Task: estimate the HSE06 on r2SCAN geometries result for a Zn atom (bonded to 4 O; 3.99 Å from the defect) at interstitial H (charge -1; as a hydroxyl; nearest metals Zn at 2.5 Å, Ga at 2.7 Å, Ga at 2.8 Å, Zn at 2.8 Å and In at 2.9 Å) in amorphous InGaZnO4 (cooled at 3 K/ps) (remark: such values missed their lab check; a learned potential made the glass; metals trap two of the electrons, and in HSE06 such forms are almost never as stable as charge +1).
Answer: ⁶⁷Zn NMR quadrupolar coupling parameter C_Q -19.1 MHz

Task: estimate the RPBE//r2SCAN+rVV10 result for the etch step (*O)SiF3 + COF2(g) → *OCOF + SiF4(g) (COF2 breaking the last Si-O back bond; once the site has reacted with 2 HF) on SiO$_2$ (amorphous, OH surface density 4.1/nm²) (Si center with bond distances of 1.56, 1.57 and 1.57 Å to F and 1.60 Å to O before reaction, 1.60 Å bond cleaved, 1.45 nm² simulation cell) (remark: not checked against measurements; one patch of a glass that a learned potential made; one site of one small amorphous model; the surface is metastable, as it has a lower form).
Answer: initial-state adsorption energy E$_{ad}$ (negative for binding) 0.05 eV, reaction energy from separated reactants to separated products -0.32 eV, rxn energy (sep. reactants → sep. products, best site found) -0.53 eV and ΔE$_{rxn}$ from isolated reactants to adsorbed products (before desorption) -0.20 eV

Q: What does harmonic transition-state theory on r2SCAN+rVV10//rev-vdW-DF2 give for the reaction Ru(C2H5)Cp(CO)2* → RuCp(CO)2* + C2H5* on Ru(0001) (remark: the same calculation in rev-vdW-DF2 missed its lab check on barriers)?
A: The base-10 logarithm of the forward reaction rate constant in s⁻¹ at 200 °C is 9.8, the base-10 logarithm of the forward reaction rate constant in s⁻¹ at 300 °C is 10.3, the base-10 logarithm of the forward reaction rate constant in s⁻¹ at 400 °C is 10.8, the log10(k$_{rev}$/s⁻¹) at 300 °C, per site at unit coverages is -2.2 and the base-10 logarithm of the reactive sticking coefficient at 300 °C is 0.0.

Q: What does DFT-PBEsol give for a vacancy on the Ti sublattice at the Si-terminated (110) surface of FeB-type TiSi (top atoms rearranged into the most stable geometry found in the bulk-terminated surface cell) (remark: the same calculation in r2SCAN missed its lab check on pure metals' adatoms; a lower path may exist; uses lower magnetic states in which it wasn't relaxed; this form of the face wouldn't be stable in equilibrium)?
A: The migration barrier along [001] is 2.87 eV, the diffusion activation energy parallel to [001], including the defect formation energy, for the stoichiometric crystal at 300 °C is 3.67 eV, the diffusion barrier E$_m$ perpendicular to [001] is 3.30 eV and the E$_a$ of diffusion ⊥ [001], formation energy included, stoichiometric crystal at 300 °C is 4.11 eV.

Q: What does DD-r2SCAN give for the $\mathrm{O_{N}}$-$\mathrm{V_{Al}}$ complex in wurtzite aluminum nitride (most stable geometry for each charge state) (remark: not checked against measurements)?
A: The relaxation volume for q = -1, E$_F$ at the VBM is 2.7 Å3, the relaxation volume of the defect with charge -1, electron chemical potential at the CBM is -4.3 Å3, the change in formation energy per unit tensile biaxial strain in the (001) plane for charge state -1 with the Fermi level at the valence band maximum is -179 meV/%, the lowest slope of formation energy vs. tensile strain among defect orientations, uniaxial stress along [100], charge -1, Fermi level at the valence band maximum is -82 meV/% and the max. dE_f/dε over orientations (uniaxial stress ∥ [100], tensile ε > 0, q = -1, E$_F$ = E$_{VBM}$) is -36 meV/%.

Q: What does ωB97M-V//ωB97X-D3(BJ) give for gas-phase ligand exchange between B(CH3)3 and AlCl3 to form BCl(CH3)2 and Al(CH3)Cl2 (remark: not checked against measurements; the saddle lies below the separated products)?
A: The singlet TS enthalpy relative to isolated reactants (T = 298 K) is 19.0 kJ mol⁻¹.

Q: What does DFT-r2SCAN give for a Zn atom (bonded to 4 O; 3.53 Å from the defect) at interstitial H (charge -1; as H on metal; nearest metals Ga at 1.5 Å, Zn at 2.6 Å, Ga at 3.0 Å, Ga at 3.0 Å and Ga at 3.1 Å) in amorphous In-Ga-Zn-O (In:Ga:Zn = 1:3:2) (remark: not checked against measurements; a learned potential made the glass; usually not the lowest form at this charge; without the cell's charged background, about 0.2 eV higher per unit of positive charge; with the core hole its sign may differ)?
A: The Zn 1s binding energy shift in the initial-state approximation, relative to the Zn mean in the pristine film is -0.18 eV and the initial-state ΔBE(Zn 1s) vs. the same atom without the defect is -0.18 eV.

Q: What does LAK on r2SCAN geometries give for a Zn atom (bonded to 4 O; 3.61 Å from the defect) at an O vacancy (charge +2; the missing O was bonded to 2 In and 2 Zn; nearest metals In at 1.8 Å, Zn at 2.2 Å, Zn at 2.5 Å, In at 2.9 Å and Zn at 3.2 Å) in amorphous indium zinc oxide with an atomic In:Zn ratio of 1:5 (remark: such values missed their lab check; a learned potential made the glass)?
A: The ⁶⁷Zn NMR quadrupolar coupling parameter C_Q is -12.8 MHz.

Q: What does DFT-PBEsol give for Zn_Al substitution at the (101)[010] STGB in θ-CuAl$_2$ (solute coverage 1.08 atoms/nm²) (remark: not checked against measurements; a lower structure of the clean boundary exists)?
A: The segregation energy at the most favourable site relative to the corresponding bulk CuAl$_2$ site, negative if bound is -0.23 eV.

Q: What does r2SCAN+rVV10 give for wurtzite Al$_{0.67}$Sc$_{0.33}$N doped with 8.33% Y on the cation sites (stress-free, one Al$_{28}$Sc$_{16}$Y$_4$N$_{48}$ SQS, homogeneous ferroelectric reversal along the path through the layered-hexagonal nonpolar reference)?
A: The volume per cation site at the transition state is 23.07 Å3, the ratio of lattice constants c/a at the transition state is 1.262 and the calculated energy band gap (at the transition state) is 1.61 eV.

Q: What does DFT-r2SCAN give for an Al atom (bonded to 5 O at 1.81 to 2.02 Å; 3.9 Å into the amorphous Al2O3 from the electrode's outer plane) in a stack of amorphous Al2O3 between Pt(111) electrodes (remark: one small model of the interface)?
A: The q$_{Bader}$(Al) in the ground state is 2.59 e and the change in the atom's electron count on creating its core hole, for bands within about 1 eV of the Fermi level is 0.00.

Q: What does DFT-r2SCAN give for an O atom (bonded to 4 In; 3.12 Å from the defect) at interstitial H (charge -1; as a hydroxyl; nearest metals In at 2.5 Å, Zn at 2.7 Å, In at 2.7 Å, In at 2.8 Å and Zn at 3.1 Å) in amorphous In-Ga-Zn-O (In:Ga:Zn = 3:1:1) (remark: not checked against measurements; a learned potential made the glass; it may ionize in a larger cell; metals trap two of the electrons, and in HSE06 such forms are almost never as stable as charge +1; without the cell's charged background, about 0.2 eV higher per unit of positive charge; with the core hole its sign may differ)?
A: The O 1s binding energy shift in the initial-state approximation, relative to the O mean in the pristine film is -0.07 eV and the initial-state ΔBE(O 1s) vs. the same atom without the defect is 0.03 eV.